crystal & system & method & remark & result \\
\hline
N on O's site in amorphous In-Ga oxide (In:Ga = 1:1) & at an O site originally bonded to Ga at 1.83 Å, In at 2.11 Å, In at 2.16 Å, Fermi level at the conduction band minimum, against ½N2 and ½O2 & r2SCAN & a learned potential made the glass; not checked against measurements, and a related check on crystals missed; a single hole may be bound too weakly; one site in one model & formation energy in charge state 0 4.54 eV \\
F_O in a-InGaZnO4 (cooling rate 270 K/ps) & at an O site originally bonded to Zn at 1.93 Å, In at 2.06 Å, In at 2.13 Å, Fermi level at the conduction band minimum, against ½F2 and ½O2 & r2SCAN & a learned potential made the glass; not checked against measurements; one site in one model; in a larger cell the conduction band may take its electrons & formation energy in charge state -1 0.67 eV \\
Cp adsorbed on Ru/Si-terminated CsCl-type RuSi(110) & - & r2SCAN+rVV10//rev-vdW-DF2 & the same calculation in rev-vdW-DF2 missed its lab check & energy of formation from CH4(g) and H2(g) 5.81 eV \\
CHOH adsorbed on Ni/Si-terminated NiSi(111) & - & RPBE//rev-vdW-DF2 & the same calculation in rev-vdW-DF2 missed its lab check & formation energy relative to CH4(g), H2O(g) and H2(g) 1.96 eV \\
atomic B adsorbed on Al/Ir-terminated IrAl(110) & - & rev-vdW-DF2 & this method missed its lab check & energy of formation from BH3(g) and H2(g) -1.00 eV \\
Ta(NH3)F5 adsorbed on the N-terminated (10-11) surface of ε-TaN & - & optB88-vdW//rev-vdW-DF2 & the same calculation in rev-vdW-DF2 missed its lab check; some starts fell apart, so it may be short-lived & formation energy relative to Ta(s), HF(g), NH3(g) and H2(g) -10.44 eV \\
Zn(C2H5) on the (111) surface of iridium & - & RPBE//rev-vdW-DF2 & the same calculation in rev-vdW-DF2 missed its lab check & ΔEf (vs. Zn(s), CH4(g), H2(g)) 0.81 eV \\
adsorbed SiH2 on Si-terminated NbSi2(10-12) & - & optB88-vdW//rev-vdW-DF2 & the same calculation in rev-vdW-DF2 missed its lab check & energy of formation from SiH4(g) and H2(g) -0.66 eV \\
cyclo[C(CHCH)CH(O)CHCHCHCH] adsorbed on Ru(10-11) & - & rev-vdW-DF2 & this method missed its lab check & formation energy relative to CH4(g), H2O(g) and H2(g) 5.94 eV \\
N(CH3)2(ads) on θ-CuAl2(001) (Al-term., 13.7 O/nm² preadsorbed) & 1.46 nm² cell & r2SCAN+rVV10//rev-vdW-DF2 & the same calculation in rev-vdW-DF2 missed its lab check on clean surfaces; the surface itself rearranges; the layer rearranges into a lower form than its reference; the layer has a lower arrangement that the search missed; may include a further rebuilding of the surface & formation energy relative to CH4(g), NH3(g) and H2(g) -0.04 eV; weakening of adsorption relative to the clean surface (positive if weaker) -0.93 eV \\
SiF2CH3(ads) on IrSi(011) (b < a < c setting) with outermost Si layer & - & optB88-vdW//rev-vdW-DF2 & the same calculation in rev-vdW-DF2 missed its lab check; some starts fell apart, so it may be short-lived & formation energy with CH4(g), SiH4(g), HF(g) and H2(g) as reference species -3.68 eV \\
CHCHCC adsorbed on Mo(321) & - & r2SCAN+rVV10//rev-vdW-DF2 & the same calculation in rev-vdW-DF2 missed its lab check & energy of formation from CH4(g) and H2(g) 3.30 eV \\